Computed values

Formula  System  Functional  Remark  ¹⁷O QCC (C_Q) [MHz]
amorphous InGaZnO4 of low density (5.24 g/cm³)  O atom (bonded to 1 In and 2 Ga; 2.87 Å from the defect) at an O vacancy holding one H (charge -1; as H on metal; the missing O was bonded to 2 Ga and 1 Zn; nearest metals Zn at 1.5 Å, Ga at 1.7 Å, Ga at 2.1 Å, In at 3.3 Å and In at 3.8 Å)  LAK on r²SCAN geometries  such values missed their lab check; a learned potential made the glass; metals trap two of the electrons, and in HSE06 such forms are almost never as stable as charge +1  3.07